First-principles data

Calculations on PtPdIn (space group C2/m) with BLYP yield a density of states within about 0.4 eV of the Fermi energy of 0.359 states/eV per atom. Calculations on S substituting for O in Ba2ZrSnO6 (space group I4/mmm) (1 in 18) with DFT-HSE06 (remark: doubtful: it includes the strain energy of another functional's geometry) yield a ΔE$_{sub}$ of 3.8 eV. With r2SCAN+D3(BJ)-ATM, we obtain for Zr2Sn4S5ClSe6 (space group P3m1) (middle pair) a pair interaction energy (negative = attractive) of 0.140 eV. Calculations on a neutral Ge-on-Pd antisite in PtPdGe4 (space group R-3m) (24-atom cell) with BEEF-vdW yield a density of states within about 0.4 eV of the Fermi energy of 0.420 states/eV per atom. Calculations on Cu-site Ni in KCuS (space group Pnma) (1 in 8) with DFT-HSE06 yield a ΔE$_{sub}$ of 0.0 eV. With DFT-PBEsol, we obtain for Ta$_{5}$GaB$_{2}$ (space group Fmmm) a density of states within about 0.4 eV of the Fermi energy of 0.464 states/eV per atom. Calculations on the (001) surface of AgInSn3 (space group C2/m) (17.4 Å film) with HISS yield a calculated bandgap of 0.0 eV. With HSEsol+SOC, we obtain for a (100) slab of Sr$_{4}$Sb$_{2}$N (about 10 Å thick (on the ordered crystal's own axes), with As for the outermost Sb) a density of states within about 0.2 eV of the Fermi energy of 0.819 states/eV per atom. Calculations on HfZrSn2Se8 (space group P-1) with r2SCAN+D3(BJ) yield a density of states within about 0.4 eV of the Fermi energy of 0.236 states/eV per atom, a VRH shear modulus G of 16.47 GPa, an E$_{VRH}$ of 42.07 GPa, a HfSnSe$_{4}$–ZrSnSe$_{4}$ mixing energy (P$\bar{1}$ endmembers as reference) of 0.136 meV per atom and a Poisson's ratio (Hill) of 0.277. With DFT-r2SCAN, we obtain for a neutral H interstitial in Fr2ZnTe2 (space group C2/c) (30-atom cell) a calculated E$_{gap}$ (HOMO-LUMO) of 0.866 eV. Calculations on La$_{4}$PtSeS$_{2}$ (space group P2/m) with vdW-DF-C09 yield a density of states within about 0.4 eV of the Fermi energy of 0.663 states/eV per atom. With MACE-MPA-0 (machine-learned potential), we obtain for TiIr$_{4}$Al$_{5}$(1 1 0) surface (space group P4/mmm) (8.3 Å film) a surface energy γ of 1.8 J m-2. Calculations on Ta$_{2}$Mo(1 1 0) surface (space group I4/mmm) (11.3 Å film) with rMS-RPBEl (remark: doubtful: it includes the strain energy of another functional's geometry) yield a surface energy γ of 2.6 J m-2. With r2SCAN+SOC, we obtain for Ba-site Rb in BaAuGe (space group P6$_{3}$/mmc) (5.56% Rb) a density of states within about 0.4 eV of the Fermi energy of 0.655 states/eV per atom. With r2SCAN+D3(BJ), we obtain for ScPdAuAg(1 0 0) surface (space group I$\bar{4}$m2) (8.0 Å film) a density of states within about 0.2 eV of the Fermi energy of 0.704 states/eV per atom. Calculations on B-site Br in hexagonal NbB$_{2}$ (12.5% Br) with DFT-PBEsol yield a density of states within about 0.4 eV of the Fermi energy of 0.410 states/eV per atom. With LDA (VWN), we obtain for TaW2B6 (space group R-3m) (remark: doubtful: it includes the strain energy of another functional's geometry) a TaB$_{2}$–WB$_{2}$ mixing energy (P6/mmm endmembers as reference) of -11.16 meV per atom. Calculations on Si-site B (site 1 of 3) in ordered Ge$_{0.7}$Si$_{0.3}$ (space group Cm) (1 in 9) with DFT-r2SCAN yield a calculated largest energy gap near the Fermi level of 0.592 eV and a calculated E$_{gap}$ (HOMO-LUMO) of 0.000 eV. With DFT-HSE06, we obtain for the (001) surface of SnGeO4 (space group Pmmm) (9.8 Å film) a CBM depth below vacuum of 5.2 eV. Calculations on the (11-20) surface of PdNi6 (space group R-3m) (3.8 Å film) with DFT-r2SCAN yield a calculated bandgap of 0.0 eV. With MACE-MPA-0 (machine-learned potential), we obtain for the (010) surface of Nb2VSe4 (space group C2/m) (5.2 Å film) (remark: not the ground state) a surface energy γ of 0.7 J m-2. With WC, we obtain for Nb-site In in rhombohedral KNbO$_{3}$ (1 in 7) a maximum spin magnetic moment on a single atom of 0.084 Bohr magnetons. With DFT-r2SCAN, we obtain for O-site N in kappa-phase Zr$_{9}$Mo$_{4}$O$_{3}$ (1 in 6) a unit-cell parameter a of 8.658 Å, a c of 8.493 Å, a mean dopant–neighbour distance over the 6 closest atoms of 2.268 Å and a relative change in volume per atom of 0.091 %. With r2SCAN+SOC, we obtain for NbWPd$_{2}$Si$_{2}$ (space group P2$_{1}$/m) a density of states within about 0.4 eV of the Fermi energy of 0.437 states/eV per atom.